Calculated properties

compound  symmetry  functional  result
TlCuSO$_5$H  P2$_1$/m, No. 11  r2SCAN+rVV10 shifted to the HSE06 gap  refractive index at 589 nm (at 35° from a) 1.79; refractive index at 589 nm (at 40° from c) 1.84; refractive index at 589 nm (along b) 1.88
intermetallic La$_2$FeAl$_3$  P6$_3$/mmc, No. 194  DFT (r2SCAN)  largest spin moment within a sphere 2.85 μB; best other order less best altermagnet -28 meV per magnetic atom